Computed values

vdW-DF predicts that Au5Pd4 [C2/m, #12] has a density of states within about 0.2 eV of the Fermi energy of 0.442 states/eV per atom.

DFT-PBEsol predicts that CuHf4Mn [P4/mmm, #123] has a density of states within about 0.2 eV of the Fermi energy of 1.315 states/eV per atom, a spin polarization near E_F of -16.57 % and a maximum local spin moment of 0.292 Bohr magnetons.